Simulation summary

## lone Sb ad-atom on Cu(100)
DFT-PBEsol results
remark: the same calculation in r2SCAN+rVV10 missed its lab check on barriers
lowest hopping diffusion barrier: 0.695 eV
exchange diffusion barrier with a surface atom: 0.970 eV

## single Co adatom on the Mo(110) surface alloy with 25 at.% W in the outermost layer
r²SCAN+rVV10 results
remark: not checked against measurements; functionals disagree on its spin; the added element's arrangement is assumed
lowest hopping diffusion barrier: 0.513 eV